Computed values

Crystal	Symmetry	System	Theory	Result
VCr3	Fm-3m	-	LDA (VWN)	DOS within ~0.4 eV of EF 0.621 states/eV per atom
Pd3Cu	Pm-3m	-	DFT-r2SCAN	DOS within ~0.4 eV of EF 0.912 states/eV per atom
monoclinic InGa4AlNSb5	Cm, #8	-	SCAN+rVV10	DOS within ~0.4 eV of EF 0.141 states/eV per atom
tetragonal CuRhAl2	P4/mmm, #123	-	r2SCAN+rVV10	DOS within ~0.4 eV of EF 0.346 states/eV per atom
L10 PtPd	P4/mmm	-	PBEsol+SOC	DOS within ~0.4 eV of EF 1.182 states/eV per atom
Mn6GaSn2Si3	Cmmm	at 4 GPa	DFT-r2SCAN	DOS within ~0.4 eV of EF 0.747 states/eV per atom; near-EF spin polarization -38.28 %; largest on-site spin moment 1.968 Bohr magnetons
monoclinic BaLaZn2Si2	C2/m, #12	-	SOGGA	DOS within ~0.4 eV of EF 0.540 states/eV per atom
orthorhombic InSn	Fddd, #70	-	DFT-PBEsol	DOS within ~0.4 eV of EF 0.501 states/eV per atom
orthorhombic CaZn2AlGa	F222, #22	-	SOGGA	DOS within ~0.4 eV of EF 0.341 states/eV per atom; mixing enthalpy with respect to I4/mmm CaZn2Al2 and I4/mmm CaZn2Ga2 -3.258 meV/atom
orthorhombic Hf2Sn	Fmmm, #69	-	optB88-vdW	DOS within ~0.4 eV of EF 0.643 states/eV per atom
Ta5NbSi2	P-4m2	-	DFT-HSE06	DOS within ~0.4 eV of EF 0.756 states/eV per atom; maximum zone-centre vibrational frequency of the computational cell 267.6 cm-1
LuWO4	P2/c	at 20 GPa	DFT-r2SCAN	DOS within ~0.4 eV of EF 0.425 states/eV per atom
trigonal VZr2Se6	P-31m, #162	-	DFT (LDA)	DOS within ~0.4 eV of EF 0.507 states/eV per atom; near-EF spin polarization 60.36 %; largest on-site spin moment 1.132 Bohr magnetons
Zr6Zn4InSn	I4/mmm	-	SOGGA	DOS within ~0.4 eV of EF 0.732 states/eV per atom; mixing enthalpy with respect to P4/mmm Zr3Zn2In and P4/mmm Zr3Zn2Sn -8.996 meV/atom
Pt2Ni4Al3Ge3	I4/mmm	-	r2SCAN+rVV10	DOS within ~0.4 eV of EF 0.364 states/eV per atom
tetragonal La6Zn4AlSn	I4/mmm, #139	-	OFR2	DOS within ~0.4 eV of EF 0.869 states/eV per atom
orthorhombic CuNiO2	Pmmm, #47	-	N12	DOS within ~0.4 eV of EF 0.432 states/eV per atom; largest on-site spin moment 1.254 Bohr magnetons
tetragonal ScRuCo2C	P4/mmm, #123	-	MS0	DOS within ~0.4 eV of EF 0.364 states/eV per atom; near-EF spin polarization 1.56 %; largest on-site spin moment 1.128 Bohr magnetons
tetragonal ZrAu	P4/nmm, #129	-	DFT-r2SCAN	DOS within ~0.4 eV of EF 0.504 states/eV per atom
monoclinic Ag2P2O7	C2/m, #12	[001], [010] shear strain component = +1.12%	DFT-PBEsol	DOS within ~0.4 eV of EF 0.304 states/eV per atom; strain energy per atom 0.200 meV/atom; shear stress 0.442 GPa
orthorhombic SrMg2PtPb	Fmm2, #42	-	N12	DOS within ~0.4 eV of EF 0.561 states/eV per atom
tetragonal ZrNb5C6	P4/mmm, #123	-	HSE12	DOS within ~0.4 eV of EF 0.271 states/eV per atom
WAlSe4	Cmmm	-	DFT-HSE06	DOS within ~0.4 eV of EF 0.458 states/eV per atom; maximum zone-centre vibrational frequency of the computational cell 366.6 cm-1
orthorhombic Sc3Ir3Co3AlIn2	Imm2, #44	-	DFT-r2SCAN	DOS within ~0.4 eV of EF 0.372 states/eV per atom; maximum zone-centre vibrational frequency of the computational cell 323.0 cm-1; mixing enthalpy with respect to F-43m ScIrCoAl and F-43m ScIrCoIn 0.863 meV/atom